DFT results

1. a-Ga-Zn-O (cation ratio Ga:Zn = 5:1), O atom (bonded to 3 Ga; 3.36 Å from the defect) at interstitial H (charge -1; as a hydroxyl; nearest metals Ga at 2.4 Å, Ga at 2.5 Å, Ga at 2.8 Å, Ga at 3.0 Å and Ga at 3.2 Å): r2SCAN (remark: such values missed their lab check; a learned potential made the glass; metals trap two of the electrons; includes a lasting rearrangement of the glass) quadrupole coupling C_Q of ¹⁷O 5.62 MHz, field-gradient asymmetry η 0.30
2. amorphous InGaZnO_x (In/Ga/Zn molar ratio 2/1/2), O atom (bonded to 2 In and 1 Zn; 3.60 Å from the defect) at two interstitial H from a split H2 (charge 0; as one H on metal and a hydroxyl; the metals nearest to either H are In at 1.9 Å, Zn at 2.4 Å, Zn at 2.4 Å, Zn at 2.5 Å and Zn at 2.5 Å): HSE06 on r²SCAN geometries (remark: such values missed their lab check; a learned potential made the glass) quadrupole coupling C_Q of ¹⁷O 5.02 MHz
3. a-In-Zn-O (cation ratio In:Zn = 1:2), O atom (bonded to 1 In and 3 Zn; 3.16 Å from the defect) at an O vacancy (charge +2; the missing O was bonded to 5 Zn; nearest metals Zn at 2.0 Å, Zn at 2.1 Å, Zn at 2.1 Å, Zn at 2.5 Å and Zn at 2.5 Å): r2SCAN (remark: such values missed their lab check; a learned potential made the glass; includes a lasting rearrangement of the glass) quadrupole coupling C_Q of ¹⁷O 2.33 MHz, field-gradient asymmetry η 0.85
4. a-Ga-Zn-O (cation ratio Ga:Zn = 1:1), O atom (bonded to 1 Ga and 3 Zn; 3.17 Å from the defect) at an O vacancy (charge +2; the missing O was bonded to 2 Ga and 1 Zn; nearest metals Zn at 1.5 Å, Ga at 2.1 Å, Ga at 2.9 Å, Zn at 3.1 Å and Ga at 3.3 Å): LAK on r²SCAN geometries (remark: such values missed their lab check; a learned potential made the glass; includes a lasting rearrangement of the glass) quadrupole coupling C_Q of ¹⁷O 2.97 MHz
5. Ga2O3 in the amorphous state, O atom (bonded to 3 Ga; 2.47 Å from the defect) at interstitial H (charge -1; as a hydroxyl; nearest metals Ga at 2.4 Å, Ga at 2.4 Å, Ga at 2.6 Å, Ga at 2.6 Å and Ga at 2.6 Å): LAK on r²SCAN geometries (remark: such values missed their lab check; a learned potential made the glass; metals trap two of the electrons; includes a lasting rearrangement of the glass) quadrupole coupling C_Q of ¹⁷O 6.05 MHz
6. amorphous In-Ga oxide (In:Ga = 2:1), O atom (neighbours Ga at 1.86 Å (which has 4 O), Ga at 2.08 Å (4 O), In at 2.13 Å (5 O), In at 2.47 Å (6 O); 2.46 Å from the defect) at an O vacancy (charge 0; the missing O was bonded to 1 In and 2 Ga; nearest metals In at 1.8 Å, Ga at 1.8 Å, Ga at 2.7 Å, Ga at 3.0 Å and In at 3.6 Å): HSE06 on r²SCAN geometries (remark: such values missed their lab check; a learned potential made the glass; the structure isn't a minimum in HSE06; it may ionize in a larger cell) quadrupole coupling C_Q of ¹⁷O 4.09 MHz, field-gradient asymmetry η 0.38
7. amorphous In-Zn oxide (In:Zn = 1:3), O atom (bonded to 4 Zn; 3.28 Å from the defect) at an O vacancy holding two H (charge +2; as one H on metal and a hydroxyl; the missing O was bonded to 1 In and 3 Zn; nearest metals In at 1.9 Å, Zn at 2.2 Å, Zn at 2.2 Å, Zn at 2.3 Å and In at 3.3 Å): r2SCAN (remark: such values missed their lab check; a learned potential made the glass) quadrupole coupling C_Q of ¹⁷O 1.32 MHz, field-gradient asymmetry η 0.73
8. a-Ga-Zn-O (cation ratio Ga:Zn = 2:1), O atom (bonded to 2 Ga and 1 Zn at 1.81 to 1.95 Å) (the lower in coupling of 2 such), non-defective cell, melt-quench realization 7: HSE06 on r²SCAN geometries (remark: such values missed their lab check; a learned potential made the glass) quadrupole coupling C_Q of ¹⁷O 4.92 MHz
9. amorphous In2O3, O atom (bonded to 4 In; 2.30 Å from the defect) at an O vacancy holding one H (charge +1; as H on metal; the missing O was bonded to 4 In; nearest metals In at 1.9 Å, In at 2.2 Å, In at 2.2 Å, In at 2.7 Å and In at 3.4 Å): HSE06 on r²SCAN geometries (remark: such values missed their lab check; a learned potential made the glass) quadrupole coupling C_Q of ¹⁷O 2.21 MHz
10. amorphous InGaZnO_x (In/Ga/Zn molar ratio 4/1/1), O atom (neighbours Ga at 1.83 Å (which has 4 O), In at 2.15 Å (4 O), In at 2.15 Å (5 O); 2.47 Å from the defect) at interstitial H (charge -1; as H on metal; nearest metals In at 1.9 Å, In at 2.0 Å, In at 2.7 Å, In at 2.9 Å and In at 3.5 Å): r2SCAN (remark: such values missed their lab check; a learned potential made the glass; usually not the lowest form at this charge) quadrupole coupling C_Q of ¹⁷O 3.89 MHz, field-gradient asymmetry η 0.46
11. amorphous In-Ga-Zn oxide (In:Ga:Zn = 5:1:6), O atom (bonded to 2 In and 2 Zn; 3.85 Å from the defect) at interstitial H (charge -1; as H on metal; nearest metals Zn at 1.6 Å, In at 2.0 Å, In at 3.3 Å, In at 3.3 Å and Zn at 3.4 Å): r2SCAN (remark: such values missed their lab check; a learned potential made the glass; usually not the lowest form at this charge) quadrupole coupling C_Q of ¹⁷O -2.47 MHz, field-gradient asymmetry η 0.45
12. amorphous InGaZnO_x (In/Ga/Zn molar ratio 2/1/3), O atom (bonded to 1 In, 1 Ga and 2 Zn at 1.98 to 2.28 Å), non-defective cell, melt-quench realization 6: r2SCAN (remark: such values missed their lab check; a learned potential made the glass) quadrupole coupling C_Q of ¹⁷O 2.14 MHz, field-gradient asymmetry η 0.44